Calculated properties

Task: estimate the PBEsol result for the band of the bend of CH bonded to two C and two Mo (mixed with the C-C stretch of CH bonded to two C and two Mo; the 6th highest in wavenumber of 7 such; 4 modes per cell) at the reacting site before the step C5H5* → C5H4* + H* (earlier: Cp is adsorbed alone) on clean Mo(110) surface (1.1 nm² cell) (remark: not checked against measurements).
Answer: absolute IR intensity A per cell (E-field perpendicular to the surface) 1.1 km/mol

Task: estimate the PBEsol result for polar o-HfO$_2$ with 12.5% of the cations replaced by La and 3.12% of the O sites left vacant as compensation ((001) film at 0% biaxial strain, one quasi-random Hf28La4O62 cell, lowest unconstrained path found for polarization reversal in 32 formula units) (remark: not checked against measurements).
Answer: ferroelectric switching barrier 74.9 meV per formula unit

Q: What does r2SCAN give for an In atom (bonded to 5 O and 1 H; to 6 O without the defect; 2.02 Å from the defect) at an O vacancy with one H 2.6 Å away (charge -1; as H on metal; the missing O was bonded to 1 In, 1 Ga and 2 Zn; the metals nearest to the vacant site are Ga at 1.6 Å, In at 1.7 Å, Zn at 2.2 Å, Zn at 2.3 Å and Zn at 3.6 Å) in amorphous In-Ga-Zn-O (In:Ga:Zn = 2:1:1) (remark: such values missed their lab check, which had only other elements; a learned potential made the glass; metals trap two of the electrons, and in HSE06 such forms are almost never as stable as charge +1; the sign means little, as η is near 1)?
A: The C_Q(¹¹⁵In) is 187 MHz and the EFG tensor asymmetry is 0.93.

Task: estimate the HISS result for an intact Al-O bond near the interface of amorphous Al$_2$O$_3$ on single-layer WSe$_2$ (1.8 Å into the amorphous Al2O3 from interface 1, total charge 0, reaction: among the atoms of Al-O + H2, a step that breaks Al-O and H-H and forms Al-H, Al-O and O-H) (remark: one path at one site in one model; an end point may not be fully relaxed; the path dips below its end; not checked against measurements).
Answer: final-state energy relative to the isolated neutral site and gas-phase H$_2$ 1.15 eV

Q: What does rev-vdW-DF2//r2SCAN+rVV10 give for the removal of one surface atom as NO(g) on originally bare ZrN(100) in which 9.5 N per nm² were replaced by 2 O apiece (0.84 nm² cell) (remark: not checked against measurements; a rebuilt layer, which a real surface needn't reach; an upper bound; the slab may be too thin)?
A: The removal energy at the easiest site found, with any ligands taken from the surface is 11.28 eV.

Q: What does HSE06 give for the Hf$_{\mathrm{Al}}$-V$_{\mathrm{Al}}$ associate in theta-Al$_2$O$_3$ (charge -1, spin 1/2, on the Al site with 4 O at a mean 1.77 Å and the Al site with 6 O at a mean 1.93 Å, about Cs symmetry, nucleus: Al with 6 O at 1.80 to 2.08 Å, part of the defect, 6.32 Å from the atom with the most spin)?
A: The e²qQ/h of ²⁷Al is -11.0 MHz, the asymmetry parameter of the electric-field-gradient (EFG) tensor is 0.56 and the atomic spin population (Voronoi partitioning) is 0.000 electrons.

Q: What does optB88-vdW//rev-vdW-DF2 give for SiH$_3$CH$_3$ adsorbed on the Cp-precovered, Co/Si-terminated CoSi(100) surface (1.9 Cp/nm²) (1.56 nm² cell) (remark: the same calculation in rev-vdW-DF2 missed its lab check on clean surfaces; it may split as it lands; the clean surface's cell may differ in width)?
A: The change in adsorbate binding energy from the clean surface (positive = weakened, negative = strengthened) is -0.06 eV.

Q: What does transition-state theory on rev-vdW-DF2//r2SCAN+rVV10 give for the etch step (*N)SiF3 + CF4(g) → *N(CF3) + SiF4(g) (CF4 breaking the last Si-N back bond; once the site has reacted with 2 HF) on amorphous Si$_3$N$_4$ with 4.3 × 10¹⁴ F/cm² and 4.3 × 10¹⁴ NH/cm² (at the Si that starts bonded to F at 1.57, F at 1.58, F at 1.58 and N at 1.67 Å, whose 1.67 Å bond breaks, 1.16 nm² cell) (remark: r2SCAN+rVV10 missed its lab check on barriers; a structure isn't fully relaxed; its edge-sharing tetrahedra may be unusually reactive; one patch of a glass that a learned potential made; one site of one small amorphous model; the surface is metastable, as it has a lower form)?
A: The log base 10 of the number of barrier crossings per second per open site from the gas at 25 °C and 1 Torr is -50.5, the log base 10 of the number of barrier crossings per second per open site from the gas at 250 °C and 1 Torr is -28.1, the log base 10 of the number of barrier crossings per second per open site from the gas at 600 °C and 1 Torr is -15.9, the base-10 logarithm of the first-order rate constant in s⁻¹ for reaction of the adsorbed reactant at 25 °C is -45.2, the base-10 logarithm of the first-order rate constant in s⁻¹ for reaction of the adsorbed reactant at 250 °C is -21.0 and the base-10 logarithm of the first-order rate constant in s⁻¹ for reaction of the adsorbed reactant at 600 °C is -8.1.

Q: What does ωB97M-V/C-PCM//B3LYP-D4 give for aqueous-phase rupture of the Si–O linkage by the HF$_2$⁻ ion in a silylated oxide or low-permittivity film modeled as the cluster Si(OH)$_3$-OSi(CH$_3$)$_3$ (3 further explicit waters, etchant at 1 mol/L, associative path) (remark: this method missed its lab check)?
A: The Δ‡G at 25 °C (greatest increase from the reactants or any preceding local minimum) is 91.3 kJ mol⁻¹ and the lg(k/s⁻¹) per bond from Eyring theory at 25 °C and c(etchant) = 1 mol/L is -3.2.

Q: What does r2SCAN+rVV10//rev-vdW-DF2 give for the reaction 3/4 Pt(s) + H2O2(g) → 1/4 Pt3O4(s) + H2O(g) (remark: not checked against measurements)?
A: The electronic contribution to the reaction energy is -2.16 eV, the Gibbs free energy of reaction at 200 °C and 1 bar partial pressure of each gas is -2.05 eV, the Gibbs free energy of reaction at 300 °C and 1 bar partial pressure of each gas is -2.03 eV and the Gibbs free energy of reaction at 400 °C and 1 bar partial pressure of each gas is -2.00 eV.

Q: What does G0W0@ωB97X-D3(BJ)//ωB97X-D3(BJ) give for gaseous IrMe(CO)3 (name: tricarbonyl(methyl)iridium) (remark: not checked against measurements)?
A: The BE of occupied level 13 (levels counted from the highest, degeneracies grouped) is 19.2 eV, the BE of occupied level 14 (levels counted from the highest, degeneracies grouped) is 19.6 eV, the BE of occupied level 15 (levels counted from the highest, degeneracies grouped) is 20.0 eV, the BE of occupied level 16 (levels counted from the highest, degeneracies grouped) is 21.6 eV and the BE of occupied level 17 (levels counted from the highest, degeneracies grouped) is 35.4 eV.

Task: estimate the ωB97M-V/SMD//B3LYP-D4 result for H$_2$O$_2$-mediated Al–O bond scission in the Al$_2$O$_3$ model cluster Al(OH)F(H$_2$O)-OAl(OH)$_2$(H$_2$O) in water without cleavage of the etchant's O–O bond (3 further explicit waters, etchant at 1 mol/L, a path on which the metal first binds the new group) (remark: this method missed its lab check; the change with temperature is unreliable; the metal has fewer neighbors than in many solids, so may react far more easily than its film; the metal may hold too few waters; ωB97M-V's barriers on metals are below measured ones; forms with a further bridge, which can be much lower, were left out).
Answer: Δ‡G at 80 °C (greatest increase from the reactants or any preceding local minimum) 51.8 kJ mol⁻¹ and lg(k/s⁻¹) per bond from Eyring theory at 80 °C and c(etchant) = 1 mol/L 5.2

Q: What does r2SCAN give for Mn-doped 4H-SiC (P6₃mc, 3.0×10²¹ cm⁻³, 6.25% of Si sites substituted) (periodic array of neutral dopants, site beside 4 C (quasi-cubic), at the undoped r2SCAN lattice, site symmetry 3m, no spin-orbit coupling) (remark: not checked against measurements; another form is close in energy, and other methods may prefer it)?
A: The mean majority-channel Mn-d state energy in the valence band, E − E$_{VBM}$ is -0.75 eV, the bottom of the majority-spin Mn d level in the valence band (above the valence band edge) is -1.33 eV, the upper edge of the majority-spin Mn d band in the valence band, relative to the VBM is -0.17 eV, the fractional occupation of the majority-channel Mn d level in the valence band is 100 % and the share on Mn of the majority-spin Mn d level in the valence band is 35 %.

Task: estimate the HSE06 (partly with r2SCAN force constants) + T-matrix result for the point defect Mg$_{\mathrm{Si}}$ in Si-I (charge -2) (remark: not checked against measurements).
Answer: lowest resonant phonon-scattering frequency, sharp or broad, from the scattering phase shifts 3.1 THz

Task: estimate the TASK on r2SCAN geometries result for C2/m β-Ga$_2$O$_3$ with 1.67% Ti substitution on the Ga sublattice (6.3×10²⁰ dopants/cm³) (periodic array of neutral dopants, site beside 6 O, at the undoped r2SCAN lattice, no spin-orbit coupling) (remark: not checked against measurements).
Answer: calculated first moment of the majority-spin Ti d-derived in-gap band, measured from the VBM 3.95 eV, calculated lower edge of the majority-spin in-gap Ti d band relative to the VBM 3.95 eV, calculated upper band edge of the in-gap Ti d level (majority spin) above the VB edge 3.95 eV, majority-spin in-gap Ti d level occupation 98 % and Ti contribution to the Ti d level within the band gap, majority-spin channel 89 %

Task: estimate the r2SCAN-D4//ωB97X-D3(BJ) result for the gas-phase dissociative ionization e⁻ + Se(NH2)(OtBu) → Se(NH2) + OtBu⁺ (rearranged) + 2 e⁻ (remark: not checked against measurements).
Answer: thermochemical threshold at 0 K 8.05 eV

Q: What does PBE0-D3(BJ)//ωB97X-D3(BJ) give for the gas-phase abstraction pathway from TaBr$_5$ + GeH$_3$ to TaBr$_4$ + GeH$_3$Br (remark: the same calculation in ωB97M-V missed its lab check on transition metals' reaction enthalpies; strong spin-orbit coupling is left out)?
A: The enthalpy of reaction at 298 K is -76.7 kJ mol⁻¹.

Task: estimate the r2SCAN result for an O atom (bonded to 1 In and 2 Ga; 3.15 Å from the defect) at interstitial H (charge +1; as a hydroxyl; nearest metals Zn at 2.4 Å, Ga at 2.6 Å, In at 2.7 Å, Ga at 2.9 Å and Ga at 3.3 Å) in amorphous In-Ga-Zn-O (In:Ga:Zn = 1:4:1) (remark: such values missed their lab check; a learned potential made the glass).
Answer: nuclear quadrupole coupling constant C_Q of ¹⁷O 5.20 MHz and EFG tensor asymmetry 0.83

Q: What does a mean-field microkinetic model on r2SCAN+rVV10//rev-vdW-DF2 (worse than guessing on published processes) give for the RuH$_2$(PF$_3$)$_4$/Si$_3$H$_8$ thermal ALD process for RuSi on Ru/Si-terminated RuSi(110) (CsCl structure) (doses: 10 Pa for 2 s then 100 Pa for 10 s, with 5 s purges) (remark: this model missed its lab check; growth from the precursor alone may be false; unlimited, CVD-like growth from an endless supply of gas, off the film's composition; the precursor alone deposits more if its residues can form a compound; not yet steady)?
A: The net growth per cycle (GPC) of Ru at 400 °C is 1.0 atoms/nm² and the net growth per cycle (GPC) of Si at 400 °C is 1.5 atoms/nm².

Task: estimate the PBEsol result for tetragonal HfO$_2$:S (P42/nmc), 3.12% anion-site substitution (stress-free, Hf32O62S2 cell) (remark: the same calculation in r2SCAN+rVV10 missed its lab check; the tetragonal cell is distorted, and is tetragonal only on average).
Answer: average clamped static dielectric constant 30.5, lowest eigenvalue of the clamped static dielectric tensor 24.9, middle principal static relative permittivity at fixed strain 30.8 and ε$_{max}$^S (static, largest principal value) 35.7

Task: estimate the PBEsol on rescaled r2SCAN geometries result for cleavage through a sheet of W on Ti sites in the (100) plane of NTi in Fm$\bar{3}$m, No. 225 (2.79 W per nm² or 1 per 4 primitive cells of the plane, neutral cell, cut between atomic planes 2.12 Å apart, with Ti and N outermost on both sides) (remark: not checked against measurements; may be of another magnetic state).
Answer: W$_{sep}$(with W) − W$_{sep}$(pure) per W atom for rigid cleavage 0.20 eV, maximum traction under rigid separation (estimated at the r2SCAN peak-traction opening) 35.6 GPa and relative change in cohesive strength vs. the pure crystal (estimated at the r2SCAN peak-stress separation) 6.0 %

Q: What does r2SCAN give for AlSb (F-43m) with C on 3.12% of the Al sites (5.4×10²⁰ cm⁻³) (periodic array of neutral dopants, at the undoped r2SCAN+rVV10 lattice, no spin-orbit coupling) (remark: not checked against measurements)?
A: The shift with doping of the lowest-lying state of the split conduction band minimum (CBM) is -0.014 eV, the spectral weight of the lowest sublevel of the split CBM is 79 %, the shift with doping of the next-to-lowest level of the split conduction band minimum (CBM) is 0.170 eV and the spectral weight of the second-lowest level formed by splitting of the conduction band edge E$_c$ is 14 %.

Q: What does LAK on r2SCAN geometries give for an O atom (bonded to 2 In and 1 Zn; 3.17 Å from the defect) at interstitial H (charge -1; as H on metal; nearest metals In at 1.8 Å, In at 1.9 Å, In at 3.0 Å, In at 3.4 Å and Zn at 3.7 Å) in a-InZnO (In:Zn = 2:1) (remark: such values missed their lab check; a learned potential made the glass; usually not the lowest form at this charge; includes a lasting rearrangement of the glass)?
A: The nuclear quadrupole coupling constant C_Q of ¹⁷O is 4.15 MHz.

Q: What does r2SCAN+rVV10 give for the band of the Mo-O stretch of O bonded to Mo and Si (mixed with the Si-O stretch of O bonded to Mo and Si; one mode per cell) at the reacting site before the step O-MoCl4* + AlEt3 → O-MoEtCl3* + AlEt2Cl (earlier: MoCl5 binds at O-H and loses Cl as HCl) on (101) surface of α-cristobalite SiO$_2$ with 4.9 Q³ silanols/nm² (1.6 nm² cell) (remark: such values missed their lab check in r2SCAN+rVV10)?
A: The band position (harmonic approximation) is 954 1/cm.